compound & symmetry & case & theory & remark & result \\
\hline
fcc Co & - & substitutional Al impurity, 1 in 27 & PET-OMat-S (machine-learned potential) & - & ΔE_sub -0.92 eV \\
ordered InP0.5Sb0.5 & #160 & (11-20) surface plane, 8.8 Å film & GGA-PBE & - & electron affinity χ 3.63 eV \\
HfZr2N3 & #71 & - & GGA-PBE & - & V/N 12.0 A^3/atom \\
TaNbP2 & Pc & - & PET-OMat-S (machine-learned potential) & - & G_Hill 112.5 GPa; VRH-averaged elastic modulus E 283.5 GPa; Poisson's ratio from the Hill-averaged bulk and shear moduli 0.261; polycrystalline P-wave velocity 6.321 km/s; transverse elastic wave velocity in the polycrystal 3.597 km/s; Debye temperature ΘD from the average sound velocity 472.0 K \\
Ti3MnO8 & P63mc & neutral Mn-on-Ti antisite, 24-atom cell & mBJ & - & total magnetization of the cell 9 μ_B; maximum site-projected spin moment 2.680 μ_B \\
GaVC2 & #186 & (11-20) surface plane, 8.2 Å film & WC & - & computed minimum direct band gap 0.478 eV \\
TiPtSi2 & Pmn21 & (100) surface, 4.0 Å film & GGA-PBE & - & E_surf 1.11 J/m2 \\
B2 RuAl & #221 & - & GGA-PBEsol & - & mean density of states in a window of roughly ±0.4 eV centred on EF 0.760 states/eV per atom \\
GaBAs2 & #156 & substitutional Te impurity at the As site (next to 4 B), 6.25% Te & GGA-PBE & - & length of lattice vector a 3.759 Å; c 12.50 Å; average distance from the dopant site to its 4 nearest neighbors 2.406 Å; ΔV_atom/V_atom 2.063 % \\
M'-type YTaO4 & - & (0 1 0) surface plane, 5.4 Å film & LDA & - & ionization potential 7.87 eV \\
ordered GaSb0.25P0.75 & #215 & - & GGA-PBE & - & excess enthalpy over a mechanical mixture of F-43m GaP and F-43m GaSb 55.44 meV atom⁻¹ \\
ordered TiSnS3.5Se0.5 & #156 & neutral Sn-on-Ti antisite (next to 6 S), 36-atom cell & PBE+D3(BJ) & - & mean outward NN displacement Δr around the defect 0.118 Å; max. displacement of host atoms 0.129 Å \\
LuTlAsCl & #160 & 2D form, 1 layer & PBE+D3(BJ) & doubtful & ionization potential 4.99 eV \\
ordered MgS0.8Se0.2 & #119 & substitutional P impurity at the S site (site 2 of 2), 12.5% P & r²SCAN & doubtful & total magnetization of the cell 1 μ_B \\
Ag & - & slab model of the (10-10) surface, about 7 Å thick & WC & - & vacuum work function 4.40 eV \\
PbSiGe2 & #160 & (11-20) surface plane, 6.3 Å film & PET-OMAD-S (machine-learned potential) & - & E_surf 0.65 J/m2 \\